Computed values

According to r2SCAN ΔSCF on r2SCAN+rVV10 geometries, an N atom (bonded to 2 C and Si; N-C 1.46 to 1.47 Å, N-Si 1.72 Å) of intact adsorbed SiH2(NEt2)2 on (0001) surface of ruthenium with every fcc hollow occupied by one hydrogen atom (at a coverage of 0.63/nm²) (remark: its lab check passed, but had no case like this; at best metastable, as a reacted form is lower) has a N 1s binding energy (referenced to the Fermi level, calibrated to one measured line) of 398.02 eV. According to HSE06 ΔSCF on r2SCAN+rVV10 geometries, an N atom (bonded to H and 2 C, and to Hf of the surface) of intact adsorbed HNMe2 on clean (-111)-oriented monoclinic HfO2 surface (at a coverage of 0.76/nm²) (remark: its lab check passed, but had no case like this) has a N 1s core ionization energy (relative to the vacuum level of the surface with no adsorbate, calibrated using one experimental peak) of 405.33 eV. At the PBEsol ΔSCF on r2SCAN+rVV10 geometries level, an N atom (in H8NSi3; bonded to 3 Si) of reacted trisilylamine (split into FH8NSi3 (with F from the slab, with no bond to the surface) and H (on Si)) on F-covered Si(100)-p(2×1) with all dimers doubly occupied (one F per dimer Si) (at a coverage of 0.85/nm²) (remark: its lab check passed, but had no case like this; other products may be lower) shows a N 1s core ionization energy (relative to the vacuum level of the surface with no adsorbate, calibrated using one experimental peak) of 403.78 eV. At the PBEsol ΔSCF on r2SCAN+rVV10 geometries level, an N atom (bonded to 3 Si) of intact adsorbed trisilylamine on bare anatase TiO2(101) (coverage 0.86 per nm²) (remark: its lab check passed, but had no case like this; at best metastable, as a reacted form is lower) shows a N 1s core ionization energy (relative to the vacuum level of the surface with no adsorbate, calibrated using one experimental peak) of 403.62 eV. According to HSE06 ΔSCF on r2SCAN+rVV10 geometries, an N atom (bonded to P and 3 In of the surface) of reacted NF3 (split into N (on In and P), 2 × F (on P) and F (on In)) on clean InP(110) (at a coverage of 0.68/nm²) (remark: its lab check passed, but had no case like this; other products may be lower) has a N 1s core ionization energy (relative to the vacuum level of the surface with no adsorbate, calibrated using one experimental peak) of 402.13 eV. According to PBEsol ΔSCF on r2SCAN+rVV10 geometries, a surface N atom (bonded to 3 Al, and to Al of the adsorbate; level with the adsorbate-free surface's top heavy atom) beside reacted AlMe2(OiPr) (split into C4H10AlO (on Al and N) and CH3 (on Al)) on clean AlN(10-10) (at a coverage of 0.59/nm²) (remark: its lab check passed, but had no case like this; other products may be lower) has a N 1s core ionization energy (relative to the vacuum level of the surface with no adsorbate, calibrated using one experimental peak) of 401.32 eV and a N 1s CLS relative to the substrate component of -0.04 eV. According to PBEsol ΔSCF on r2SCAN+rVV10 geometries, a surface N atom (bonded to 2 H, and to O of the adsorbate; donating an H bond to N; 0.6 Å above the adsorbate-free surface's top heavy atom) beside reacted O3 (split into H2NO (with NH2 from the slab, with no bond to the surface) and O2 (on Si)) on (10-10)-oriented β-Si3N4 with surface concentrations of 4.5 × 10¹⁴ NH2/cm² and 4.5 × 10¹⁴ NH/cm² (at a coverage of 0.76/nm²) (remark: its lab check passed, but had no case like this; other products may be lower; less sure, as electrons probably drifted into a level that the hole pulls down) has a N 1s core ionization energy (relative to the vacuum level of the surface with no adsorbate, calibrated using one experimental peak) of 405.08 eV and a N 1s CLS relative to the substrate component of 3.61 eV. According to PBEsol ΔSCF on r2SCAN geometries, an N atom (bonded to 6 Ta at 2.17 to 2.30 Å; 3.1 Å from the defect's centre; 2.2 Å into the electrode from the electrode's other outer plane) at an N vacancy (4.4 Å into the electrode from the electrode's outer plane) in a stack of amorphous HfO2 film with TaN(001) top and bottom electrodes and 4.8 × 10¹⁴ cm⁻² of extra oxygen (remark: atoms' shifts narrowly missed their lab check; one small model of the interface; the stack has a lower, rebuilt form) has a N 1s BE (vs. E_F, calibrated to one measured line) of 398.36 eV, a N 1s core-electron binding energy (CEBE) minus its mean inside the electrode without the defect of 0.06 eV, an initial-state (IS) core-level shift ΔE_IS of N 1s, with the mean binding energy inside the electrode of the defect-free system taken as zero of 0.04 eV and a N 1s final-state shift vs. the mean peak position in the electrode interior in the absence of the defect of 0.02 eV. According to r2SCAN ΔSCF on r2SCAN+rVV10 geometries, an N atom (bonded to 2 C and Ta; one of 3 alike) of intact adsorbed Ta(NMe2)5 on dehydrated amorphous SiO2 with strained, exposed Si sites and 1.4 free OH/nm² (at a coverage of 0.69/nm²) (remark: its lab check passed, but had no case like this; one small patch, and a learned potential made the glass; the surface is metastable, as it has a lower form; at best metastable, as a reacted form is lower) has a N 1s core ionization energy (relative to the vacuum level of the surface with no adsorbate, calibrated using one experimental peak) of 404.37 eV. At the r2SCAN ΔSCF on r2SCAN+rVV10 geometries level, an N atom (bonded to 2 C and Hf, and to Ta of the surface; one of 2 alike) of intact adsorbed HfCp(NMe2)3 on bare Ta(110) slab (at a coverage of 0.81/nm²) (remark: its lab check passed, but had no case like this; partly dissociated, with a bond stretched by over 18%) shows a N 1s binding energy (referenced to the Fermi level, calibrated to one measured line) of 398.71 eV. According to r2SCAN ΔSCF on HSE06 geometries, an added N atom (bonded to 4 In at 2.09 to 2.17 Å; 6.8 Å into the amorphous In3GaZn2O8 from the interface) at an O vacancy with added N (charge -1; 6.8 Å into the amorphous In3GaZn2O8 from the interface) in a stack of bilayer of a-Al2O3 on top of a-In3GaZn2O8 (remark: atoms' shifts narrowly missed their lab check; one small model of the interface; includes a wider rearrangement of the stack) has a N 1s BE vs. amorphous In3GaZn2O8 VBM (calibrated to one measured line) of 394.36 eV. At the HSE06 ΔSCF on r2SCAN+rVV10 geometries level, an N atom (in C8H19N2Ta; bonded to 2 C and Ta) of the adsorbed product of the step O-H* + O-Ta(NtBu)(NEt2)2* → (O)2Ta(NtBu)(NEt2)* + HNEt2 (earlier: Ta(NtBu)(NEt2)3 binds at O-H and loses NEt2 as HNEt2) on am-InGaZnO4 with a surface OH concentration of 6.9 per nm² (at a coverage of 0.86/nm²) (remark: its lab check passed, but had no case like this; one small patch, and a learned potential made the glass; the surface is metastable, as it has a lower form; the product may have lower forms) shows a N 1s core ionization energy (relative to the vacuum level of the surface with no adsorbate, calibrated using one experimental peak) of 402.15 eV.